Calculated properties

PBEsol run on ordered Cd0.5Hg0.5S(11-20) surface (space group R3m), film 4.1 angstroms in thickness finished: electron affinity χ = 4.1 eV